| Formula | Space group | Case | Method | Remark | Result |
|---|---|---|---|---|---|
| α-quartz silicon(IV) oxide | P3221, #154 | F_O–N_O center | HSE06 | shallow levels aren't counted | highest stable charge state q_max 2 e |
| diamond-cubic Ge | Fd-3m | Al on Ge's site next to In on Ge's site | HSE06 | shallow levels aren't counted | highest stable charge state q_max 0 e; lowest stable charge state q_min -2 e |
| rhombohedral perovskite lanthanum aluminium oxide | - | Ca_La–F_O center | HSE06 | shallow levels aren't counted | highest stable charge state q_max 1 e; lowest stable charge state q_min 0 e |